Computed values

[r²SCAN] interstitial H near the interface of pseudomorphic Si0.5Ge0.5 on Si(001), 6.8 Å into the Si from interface 1, bonded to 2 Si at charge +1, bonded to 1 Si at charge -1 (remark: one site in one model; the same calculation in HSE06 missed its lab check): effective correlation energy U (charge 0) = -0.12 eV
[scalar-relativistic PBE0] aluminum–tellurium neutral-atom pair in isolation, lowest electronic state found, relative to the separate atoms (remark: not checked against measurements): interaction energy (0.2 Å apart) = 11785.0 eV, interaction energy (0.25 Å apart) = 7272.7 eV, interaction energy (0.3 Å apart) = 4847.5 eV, interaction energy (0.35 Å apart) = 3371.8 eV, interaction energy (0.4 Å apart) = 2380.8 eV, interaction energy (0.45 Å apart) = 1722.0 eV
[r2SCAN+rVV10] wurtzite GaN with Nd on 4.17% of the cation sites, stress-free, one quasi-random Ga46Nd2N48 cell, lowest unconstrained path found for polarization reversal in 48 formula units (remark: 4f levels left out): volume per cation site (at the transition state) = 23.79 Å³, c/a ratio (at the transition state) = 1.646, theoretical band gap (at the transition state) = 2.12 eV
[r2SCAN+rVV10] clean (0001) facet of Co, reaction Hf(NMe2)4 → C8H23HfN4* + H* (by C-H scission; Hf(NMe2)4 = tetrakis(dimethylamido)hafnium) at a full inhibitor layer of butanethiol (bound by BuSH → C4H9S* + ½ H2; 6.1 per nm²), 1.47 nm² cell (remark: not checked against measurements; a surface atom is drawn up, over an unknown barrier; from a constrained structure, not a true saddle): transition-state energy (relative to the separated reactants) = 4.42 eV, activation barrier (from the adsorbed state) = 4.94 eV
[r2SCAN-D4//ωB97X-D3(BJ)] dissociative electron attachment to gas-phase FeO(OH)2 yielding Fe(OH)2⁻ + O (remark: not checked against measurements): thermochemical threshold energy at 0 K = 2.73 eV
[ωB97M-V/SMD//B3LYP-D4] first transition state in the aqueous oxidation of the Si-H bond of Si(SiH3)(OH)2-H (a cluster model of silicon) by H2O2, 3 further explicit waters, etchant at 1 mol/L, multistep oxidation; at this point: Si-O forms and H transfer: Si-H Wiberg bond order (bond to the leaving group) = 0.78, intrinsic atomic orbital charge on the central Si = 1.23 e, intrinsic atomic orbital charge on the leaving H = -0.27 e, Si-O Wiberg bond order (forming bond) = 0.34
[LAK on r2SCAN geometries] amorphous InGaZnO4 of low density (5.24 g/cm³), O atom (bonded to 1 In, 1 Ga and 2 Zn at 1.88 to 2.29 Å), defect-free, quenched sample 1 (remark: such values missed their lab check; a learned potential made the glass): quadrupole coupling C_Q of ¹⁷O = 1.60 MHz
[r2SCAN+rVV10] CpH adsorbed on Ru(0001), with a full layer of H in fcc hollows, coverage 0.99 per nm², intact (remark: not checked against measurements): adsorption energy (negative if bound) = -0.53 eV
[r2SCAN-D4//ωB97X-D3(BJ)] gaseous Ir(C2H4)(CO)⁺, singlet, cation of: carbonyl(ethylene)iridium: electronic energy of the triplet relative to the singlet = 0.60 eV
[PBEsol on HSE06 geometries] 4H-SiC (space group P63mc), As on Si's site next to interstitial H, 4H polytype, charge +1, spin 1/2, on the quasi-cubic site of Si, about Cs symmetry, nucleus: Si with 4 C at 1.87 Å and 1 H at 1.94 Å, 3.26 Å from the atom with the most spin (remark: this charge is never the stable one; the isotropic part lacks core polarization): isotropic ²⁹Si hyperfine coupling a = -42.3 MHz, axial ²⁹Si hyperfine coupling b (A∥ = a + 2b) = -2.58 MHz
[r²SCAN] an extra Cu atom in amorphous Zr2Al2O7, charge +1, mean over cells (remark: a learned potential made the glass): Bader charge of Cu (at the start of migration) = 0.72 e, net spin moment (at the start of migration) = 0 μB, distance from Cu to its nearest atom (at the start of migration) = 1.87 Å, strain energy of the glass (at the start of migration) = 0.78 eV
[ωB97M-V//ωB97X-D3(BJ)] gas-phase dissociative electron attachment e⁻ + MoO2(OiPr) → MoO2⁻ + OiPr (remark: not checked against measurements): thermochemical threshold energy at 0 K = 2.42 eV
[r²SCAN] a regular Zr-O bond near the interface of amorphous ZrO2 on amorphous SiO2, 2.1 Å into the amorphous ZrO2 from interface 1, total charge 0, reaction: Zr-O + H2 → Zr-H + H-O (remark: one path at one site in one model; only H's modes are counted; not checked against measurements): zero-point correction to the forward barrier (with hydrogen) = 0.092 eV, zero-point correction to the forward barrier (with deuterium) = 0.065 eV, zero-point correction to the reverse barrier (with hydrogen) = -0.114 eV, zero-point correction to the reverse barrier (with deuterium) = -0.081 eV, zero-point correction to the reaction energy (with hydrogen) = 0.206 eV, zero-point correction to the reaction energy (with deuterium) = 0.146 eV
[r2SCAN+rVV10] Al substituting for Hf paired with an O vacancy at the 180° domain wall on (010) in polar orthorhombic (Pca2₁) HfO2, with the tetragonal pattern reversed and the polar layers in register, which is locally Pbca, charge +1, defect at (0, 0, 0) and (0.25, -0.25, 0.25) of the non-polar parent's cell, 3-fold O site, one defect per 53 Å² of wall: shortest bond of Al (at its best place at the wall) = 1.83 Å, Bader charge of Al (at its best place at the wall) = 2.59 e, shortest bond of Al (in its preferred domain) = 1.83 Å, Bader charge of Al (in its preferred domain) = 2.59 e
[LC-ωPBE-D3(BJ)/SMD//B3LYP-D4] cleavage of the Si–O bond by aqueous OH⁻ in the Si(OSiH3)2Cl-OSiH3 cluster model of SiO2, 3 further explicit waters, etchant at 1 mol/L, associative path (remark: this method missed its lab check): Gibbs energy barrier at 25 °C (largest rise from the reactants or any minimum reached first) = 65.4 kJ/mol, log10 of the Eyring rate per bond in s⁻¹ (25 °C, 1 mol/L of etchant) = 1.3
[r2SCAN+rVV10] α-cristobalite SiO2(101) with a single-silanol density of 4.9 nm⁻², band of the antisymmetric deformation of SiH3 bonded to O (2 modes per cell) at the reacting site after the step O-H* + SiH3(NiPr2) → O-SiH3* + HNiPr2, 1.6 nm² cell (remark: such values missed their lab check in r2SCAN+rVV10; the product may have lower forms): harmonic wavenumber (intensity-weighted mean) = 964 cm-1, harmonic wavenumber with D in place of H = 695 cm-1